Calculated properties

[RPBE//rev-vdW-DF2] SiHSiH adsorbed on the Ru(10-11) surface (remark: the same calculation in rev-vdW-DF2 missed its lab check; an adsorbate has partly split): formation energy w.r.t. SiH4(g) + H2(g) = -3.91 eV
[r2SCAN meta-GGA] TiAl3 in I4/mmm, free-standing (112) slab, 1.14 nm thick,, D022 structure, 5 atomic layers (remark: this method missed its lab check on elements' work functions; magnetic here, unlike the bulk, perhaps spuriously): work function = 4.16 eV
[transition-state theory on rev-vdW-DF2//r²SCAN+rVV10] amorphous Al2O3 with 7.2 OH/nm², reaction [C6H5N]H* + MoO2Br2 → [C6H5N]MoO2Br* + HBr at a full inhibitor layer of aniline (bound by aniline + OH* → C6H6N* + H2O; 4.5 per nm²), less one molecule per cell,, 1.11 nm² supercell, gas pressure 10 Pa (remark: not checked against measurements; one patch of a glass that a learned potential made; the slab has a lower form; with estimated vibrations): log10 of the site-normalized net reaction rate in s⁻¹ at 250 °C, with competing channels neglected = -5.9, log10 of the site-normalized net reaction rate in s⁻¹ at 400 °C, with competing channels neglected = -4.8, log10 of the site-normalized net reaction rate in s⁻¹ at 550 °C, with competing channels neglected = -4.1
[rev-vdW-DF2] atomic I adsorbed on N-terminated ε-TaN(10-11) (remark: this method missed its lab check on binding energies): harmonic Gibbs free energy of adsorption at 10 Pa and 200 °C = -2.81 eV, harmonic Gibbs free energy of adsorption at 10 Pa and 300 °C = -2.60 eV, harmonic Gibbs free energy of adsorption at 10 Pa and 400 °C = -2.40 eV
[HISS] interstitial O in amorphous In-Zn-O with an In/Zn atomic ratio of 5/1, at a site where it rests at charge 0 as a peroxide ion, with O bonded to Zn at 1.98 Å, Zn at 2.05 Å, In at 2.22 Å, and O bonded to Zn at 2.01 Å, In at 2.42 Å, In at 2.44 Å (remark: a learned potential made the glass; not checked against measurements, and a related check on crystals missed; one site in one model; includes a lasting rearrangement of the glass): (0/-2) charge transition level below the CBM = 0.74 eV, (0/-2) charge transition level above the VBM = 2.06 eV
[transition-state theory on r²SCAN-D4//PBE0-D3(BJ)] the gas-phase reaction Sn(tBu)(NMe2)3 → SnH(NMe2)3 + Me2C=CH2 (remark: not checked against measurements): log10 k_uni (s⁻¹) in the high-pressure limit at 200 °C = -17.9, log10 k_uni (s⁻¹) in the high-pressure limit at 300 °C = -12.4, log10 k_uni (s⁻¹) in the high-pressure limit at 400 °C = -8.5
[PBEsol on rescaled r²SCAN geometries] Cu in Fm-3m, B_i–B_i defect pair, supercell of 108 sites, d(B–B) = 4.29 Å, no host neighbors in common, CN(B–Cu) = 6 each (remark: not checked against measurements; the lone B has another site of nearly the same energy; the interaction reaches far, so further shells and periodic images may matter; may not be converged with the k-mesh): binding energy Eb (positive values indicate an attractive interaction) = 0.084 eV
[HSE06 hybrid DFT] cubic Y2O3, interstitial H atom paired with the O self-interstitial, most stable configuration of each charge state (remark: not checked against measurements): relaxation volume in charge state -1 with the Fermi level at the valence band maximum = 9.6 Å3, relaxation volume of the defect with charge -1, electron chemical potential at the CBM = 4.9 Å3, min. slope of formation energy vs. (001) biaxial tensile strain across orientational variants of the defect, q = -1, EF = VBM = -147 meV/%, biaxial strain coefficient of the defect formation energy ((001) plane, tensile positive), highest value over all orientations, charge state -1, Fermi energy at the valence-band edge = -51 meV/%, strain sensitivity of the defect formation energy under [110] uniaxial tensile stress, signed minimum over orientations (q = -1, Fermi level at VBM) = -109 meV/%, maximum strain derivative of the defect formation energy over orientations, uniaxial tension along [110], charge state -1, Fermi level at the VBM = -9 meV/%
[r²SCAN+rVV10] mixed NH2- and H-terminated Si(100)-(2×1), one of each on every dimer, NH2 all on one side of the dimer row, reaction N-H* + SiH2Cl2 → N-SiH2Cl* + HCl (first ligand exchange), surface cell area 1.18 nm²: ZPE correction to the adsorption energy of the unreacted adsorbed state = 0.02 eV, zero-point energy correction to the reaction energy from the separated reactants to the separated products = -0.11 eV
[HSE06 on r²SCAN geometries] amorphous In-Ga-Zn oxide (In:Ga:Zn = 2:1:1), O atom (bonded to 3 In and 1 Zn; 3.69 Å from the defect) at an O vacancy holding one H (charge +1; as H on metal; the missing O was bonded to 1 In and 2 Ga; nearest metals In at 1.9 Å, Ga at 2.4 Å, Ga at 2.7 Å, Zn at 3.2 Å and Zn at 3.3 Å) (remark: such values missed their lab check; a learned potential made the glass; the sign means little, as η is near 1): C_Q(¹⁷O) = 2.87 MHz
[r²SCAN ΔSCF] low quartz (SiO2), interstitial Pt atom, charge +2, atom: Si with 4 O at 1.57 to 1.70 Å, 2.7 Å from the defect (remark: such values missed their lab check; the frozen core may make Si's shifts 10 to 20% too large): Si 2p core-level shift relative to the perfect crystal = 2.68 eV, initial-state Si 2p binding-energy shift with respect to the pristine crystal = 2.84 eV, core-hole screening component of the silicon 2p XPS chemical shift vs. the defect-free crystal = -0.16 eV
[DFT (PBEsol)] Al- and Ta-codoped o-Hf0.5Zr0.5O2 (Pca2₁), Al at 6.25% and Ta at 6.25% of the cation sublattice, fully relaxed, one Hf14Zr14Al2Ta2O64 special quasirandom structure (SQS), single-domain, x_1 along the long axis and x_3 along P, with P referenced to fluorite (remark: not checked against measurements): piezoelectric coefficient d33 = -2.2 pm/V, piezoelectric coefficient d31 = -5.3 pm/V, piezoelectric coefficient d32 = -2.1 pm/V, piezoelectric coefficient d15 = -5.1 pm/V, piezoelectric coefficient d24 = 9.9 pm/V, effective d33,f of a film clamped by its substrate, along c = -4.27 pm/V